Simulation summary

rock-salt titanium monocarbide (space group Fm-3m, no. 225) by DFT (r2SCAN) -> ρ 4.91 g/cm3, decomposition energy ΔE_d (compound minus competing phases) -48 meV per atom, E_coh per atom 7.13 eV per atom, D(E_F) 0.12 per eV per atom; vs expt.: density = 4.93 g/cm³ (face-centred cubic, 298 K), cohesive energy = 7.07 eV per atom (NaCl-type)
trigonal Co₄O₉Ta₂ (space group P-3c1, no. 165) by DFT (r2SCAN) -> ρ 7.60 g/cm3, decomposition energy ΔE_d (compound minus competing phases) 56 meV per atom, E_coh per atom 6.06 eV per atom
SrLu2O4 (space group Pnma) by DFT (r2SCAN) -> ρ 8.56 g/cm3, decomposition energy ΔE_d (compound minus competing phases) -26 meV per atom, E_coh per atom 6.75 eV per atom
triclinic Nb₁₂PbSe₁₆ (space group P-1, no. 2) by r²SCAN+rVV10 -> ρ 7.09 g/cm3, decomposition energy ΔE_d (compound minus competing phases) 13 meV per atom, E_coh per atom 5.38 eV per atom, D(E_F) 0.16 per eV per atom
hexagonal MgRh₆Si₄ (space group P-6m2, no. 187) by DFT (r2SCAN) -> ρ 8.12 g/cm3, decomposition energy ΔE_d (compound minus competing phases) -12 meV per atom, E_coh per atom 5.67 eV per atom, D(E_F) 0.33 per eV per atom
rhombohedral Cd₅STe₄ (space group R3m, no. 160) by r²SCAN+rVV10 -> ρ 5.62 g/cm3, decomposition energy ΔE_d (compound minus competing phases) 32 meV per atom, E_coh per atom 2.50 eV per atom
orthorhombic AsGaSZn (space group Pmm2, no. 25) by r²SCAN+rVV10 -> ρ 4.76 g/cm3, E_coh per atom 3.31 eV per atom
BaCe2O4 (space group Pnma) by r²SCAN+rVV10 -> ρ 6.69 g/cm3, decomposition energy ΔE_d (compound minus competing phases) -46 meV per atom, E_coh per atom 6.66 eV per atom, D(E_F) 0.08 per eV per atom
hexagonal Ho₄Tl₅ (space group P6₃/mcm, no. 193) by DFT (r2SCAN) -> ρ 11.62 g/cm3, D(E_F) 0.52 per eV per atom
monoclinic Li₃PaS₄ (space group P2/c, no. 13) by r²SCAN+rVV10 -> ρ 4.13 g/cm3, decomposition energy ΔE_d (compound minus competing phases) -64 meV per atom, E_coh per atom 4.67 eV per atom
BaS (space group Pm-3m) by r²SCAN+rVV10 -> ρ 5.08 g/cm3, decomposition energy ΔE_d (compound minus competing phases) 158 meV per atom, E_coh per atom 4.94 eV per atom; vs expt.: BaS (Fm-3m): cohesive energy = 4.9 eV per atom (298 K); BaS (cubic, Fm-3m): density = 4.3 g/cm³ (293 K)
trigonal Ni₂Te (space group P-3m1, no. 164) by DFT-LDA -> ρ 8.41 g/cm3, decomposition energy ΔE_d (compound minus competing phases) 12 meV per atom, D(E_F) 0.61 per eV per atom
Cu2NiO2 (space group C2/c) by DFT (r2SCAN) -> ρ 5.84 g/cm3, decomposition energy ΔE_d (compound minus competing phases) 157 meV per atom, E_coh per atom 4.24 eV per atom
tetragonal Ba₃Nb₂O₇ (space group I4/mmm, no. 139) by DFT (r2SCAN) -> ρ 6.50 g/cm3, E_coh per atom 6.31 eV per atom, D(E_F) 0.23 per eV per atom
tetragonal BaLa₂O₅Zn (space group I4/mcm, no. 140) by DFT (r2SCAN) -> ρ 6.74 g/cm3, decomposition energy ΔE_d (compound minus competing phases) -18 meV per atom, E_coh per atom 5.91 eV per atom
monoclinic O₁₁P₂W₂ (space group P2₁/m, no. 11) by DFT (r2SCAN) -> ρ 5.21 g/cm3, decomposition energy ΔE_d (compound minus competing phases) 5 meV per atom, E_coh per atom 5.90 eV per atom
ZnIn2SnAs4 (space group I-42m) by r²SCAN+rVV10 -> ρ 5.58 g/cm3, decomposition energy ΔE_d (compound minus competing phases) 6 meV per atom, E_coh per atom 3.13 eV per atom
Al2IrO6 (space group P42/mnm) by DFT (r2SCAN) -> ρ 6.67 g/cm3, decomposition energy ΔE_d (compound minus competing phases) 42 meV per atom, E_coh per atom 5.62 eV per atom, D(E_F) 0.13 per eV per atom
rhombohedral Mo₃₁O₄₈P (space group R3, no. 146) by r²SCAN+U -> ρ 6.52 g/cm3, decomposition energy ΔE_d (compound minus competing phases) 46 meV per atom
Na6MgO4 (space group P63mc) by DFT (r2SCAN) -> ρ 2.62 g/cm3, decomposition energy ΔE_d (compound minus competing phases) 13 meV per atom, E_coh per atom 3.41 eV per atom
monoclinic MoTi₃V (space group P2₁/m, no. 11), without spin polarization by DFT (r2SCAN) -> ρ 6.07 g/cm3, E_coh per atom 4.90 eV per atom, D(E_F) 1.112 per eV per atom
trigonal O₄₈PoPt₈Sr₈Te₇ (space group P312, no. 149) by r²SCANh -> ρ 6.72 g/cm3, decomposition energy ΔE_d (compound minus competing phases) 1 meV per atom
MnSeO3 (space group Pnma) by DFT (r2SCAN) -> ρ 4.91 g/cm3, decomposition energy ΔE_d (compound minus competing phases) 112 meV per atom, E_coh per atom 4.19 eV per atom
cubic Ca₃NTl (space group Pm-3m, no. 221) by DFT (r2SCAN) -> ρ 4.73 g/cm3, decomposition energy ΔE_d (compound minus competing phases) 27 meV per atom, E_coh per atom 3.39 eV per atom, D(E_F) 0.55 per eV per atom